compound	space group	theory	result
orthorhombic potassium europium iodide (KEuI3)	Cmcm, no. 63	HSE06 hybrid DFT	computed electronic band gap 3.12 eV
tetragonal titanium silicide (Ti3Si2)	P4/mbm, no. 127	r2SCAN meta-GGA	optical reflectivity R at 450 nm 47 %; optical reflectivity R at 550 nm 47 %; optical reflectivity R at 633 nm 50 %; optical reflectivity R at 650 nm 50 %
orthorhombic ordered Hg0.5Cd1.5AsBr	Pmma, no. 51	r²SCAN+rVV10	5d-projected electron count per Hg site in the occupied bands 9.9; occupied Hg 5d band center relative to the valence band maximum -6.16 eV; 4d-projected electron count per Cd site in the occupied bands 10; occupied Cd 4d band center relative to the valence band maximum -8.02 eV; 4s-projected electron count per As site in the occupied bands 1.8; occupied As 4s band center relative to the valence band maximum -10.00 eV
orthorhombic strontium palladium phosphide (SrPd5P3)	Cmcm, no. 63	r2SCAN meta-GGA	Re εr at 633 nm wavelength -1.7; imaginary part of the dielectric constant at a wavelength of 633 nm 18
rhombohedral barium iron fluoride (BaFeF6)	R-3m, no. 166	r²SCAN+U	Re εr at 633 nm wavelength 3.1; imaginary part of the dielectric constant at a wavelength of 633 nm 0.87
tetragonal Y2Cu2Au intermetallic	P4/mbm, no. 127	r2SCAN meta-GGA	main component Vzz of the EFG tensor at Y -2.39 ×10²¹ V/m²; (Vxx − Vyy)/Vzz at the Y site 0.89; main component Vzz of the EFG tensor at Cu 5.43 ×10²¹ V/m²; (Vxx − Vyy)/Vzz at the Cu site 0.18; magnitude of the Cu quadrupole coupling constant 28.9 MHz; highest Cu NQR frequency 14.5 MHz
hexagonal lanthanum carbide (LaC8)	P6/mmm, no. 191	r2SCAN meta-GGA	heat of formation -0.08 eV atom⁻¹
trigonal CaGaSiH	P3m1, no. 156	r2SCAN meta-GGA	heat of formation -0.46 eV atom⁻¹
tetragonal WPt6Cu intermetallic	P4/mmm, no. 123	r2SCAN meta-GGA	shortest Pt–Pt bond length 2.73 Å; minimum tungsten–platinum bond distance d_min 2.73 Å; minimum platinum–copper bond distance d_min 2.77 Å
orthorhombic Sc3Ga3Al2 intermetallic	Cmcm, no. 63	r2SCAN meta-GGA	modulus of rigidity 52.4 GPa; modulus of elasticity 131 GPa; ν 0.25; calculated density 4.46 g/cm3; bulk modulus under hydrostatic loading 89.0 GPa; A^U 0.27
triclinic C10H8Cl4CuN2	P-1, no. 2	r²SCAN+rVV10	cell volume per atom 12.4 Å^3/atom
tetragonal Ti3CrIr2 intermetallic	P4/mmm, no. 123	r2SCAN meta-GGA	unscreened Drude plasma energy 3.42 eV; unscreened plasma energy (minimum over polarisation directions) 2.40 eV; energy of the lowest plasmon mode 13.76 eV; solar-weighted absorptance of an optically thick sample 42 %; luminous transmittance T_lum for a 10 nm thin film 16 %; spectral extent of optical hyperbolicity 0.00 eV